First-principles data

Compound, Space group, Case, measured, Method, Remark, Result
La2WN3, "Immm, No. 71", -, -, r2SCAN, -, G 83 GPa; tensile modulus 211 GPa
BiTa7O19, "P-6c2, No. 188", -, -, r2SCAN, -, magnetic moment 0.00 μB/atom
LaAu3Si2, "P6/mmm, No. 191", (10-12)-oriented surface, -, r2SCAN, -, surface energy 0.67 J m-2
Sc3Al5O12, Ia-3d, -, -, r2SCAN, -, energy separation to the next conduction band at the CBM 0.20 eV; minimum VB1–VB2 splitting over states near the VBM 0.00 eV; minimum eigenvalue of the hole effective-mass tensor 4.11 m₀; hole effective mass in the heaviest direction 4.11 m₀; splitting between the spin-up and spin-down valence band maxima 0.00 eV; VB1–VB2 splitting at the VBM 0.00 eV
Hf7ZrO16, "P-1, No. 2", -, -, r2SCAN, -, "phonon mean free path at which the normalized cumulative κL reaches 0.5 (BTE with r2SCAN, T = 300 K) 54.7 nm; fractional four-phonon contribution to the inverse lifetime of heat-carrying phonons at 300 K from Boltzmann transport theory at the r2SCAN level 3.0 %"
K2TeSe3, "P21/c, No. 14", -, -, Boltzmann equation in r2SCAN+rVV10, -, "wave-like tunneling fraction of the lattice thermal conductivity at 300 K from the Boltzmann transport equation with r2SCAN 25.06 %; κL,max/κL,min at 300 K (r2SCAN, BTE) 2.29; lowest directional κL at 300 K (r2SCAN, phonon BTE) 0.36 W/mK; average phonon linewidth-to-frequency ratio at 300 K from the Boltzmann transport equation with r2SCAN 4.53 %; average lattice thermal conductivity at 300 K from the Boltzmann transport equation with r2SCAN 0.58 W/mK"
ErFe6Ga6, "Immm, No. 71", -, -, r2SCAN, 4f moments left out, magnetic moment 1.00 μB/atom
SnV2O6, "P-31m, No. 162", -, -, r2SCAN, -, enthalpy of formation -2.33 eV per atom
HgInAsSe, "R3m, No. 160", "temperature: 300, mass of: Hg, mass: 114.8", -, "Boltzmann equation in r2SCAN+rVV10, with Hg's mass set to 114.8", -, "mean phonon Γ/ω at 300 K (r2SCAN BTE, atomic mass of one species altered) 5.70 %; relative coherence contribution to the lattice thermal conductivity at 300 K (BTE, r2SCAN, one element's mass changed) 5.00 %; Γ_4ph/Γ_total of heat-carrying phonons at 300 K (r2SCAN, BTE, mass of one element changed) 41.0 %; mean free path above which phonons carry half of the heat at 300 K (Boltzmann transport equation, r²SCAN, altered mass for one element) 12.9 nm"
LaAsO4, I41/a, -, -, r2SCAN, -, volume 13.3 Å³ per atom
Fe3Rh, "P4/mmm, No. 123", -, Fe0.75Rh0.25 (alloy): saturation moment per atom = 2.39 μB (0 K), r2SCAN, -, largest atomic magnetic moment 3.13 μB; saturation magnetisation μ_0M_s 2.22 T; absolute value of the spin polarization at EF 35 %; ferromagnetic stabilization energy relative to the lowest competing magnetic order 204 meV per magnetic atom
Cu2CdSiTe2S2, "Fmm2, No. 42", -, -, "strained cells' levels (r2SCAN, without spin-orbit coupling)", -, electron deformation potential 3.7 eV